TMA precursor adsorbed on bare NiAl(110), coverage 1.08 per nm², intact by r2SCAN+rVV10 -> min. d(Al–Ni), adsorbate Al to surface Ni 2.61 Å, min d(Al–Al) (adsorbate–substrate) 2.70 Å, min. d(C–Al), adsorbate C to surface Al 2.18 Å, largest change in aluminum-carbon bond length on adsorption 0.235 Å